According to PBE0-D3(BJ), the gas-phase reaction [VF4]2 → 2 VF4 (remark: not checked against measurements; a ground state's spin is unsure) has a dissociation enthalpy at 298 K of 35.5 kJ/mol and a reaction entropy at 298 K and 1 bar of 188 J/(mol K). According to PBE0-D3(BJ), the gas-phase reaction [ZnMe(OMe)]2 → 2 ZnMe(OMe) (remark: not checked against measurements) has a dissociation enthalpy at 298 K of 148.1 kJ/mol and a reaction entropy at 298 K and 1 bar of 157 J/(mol K).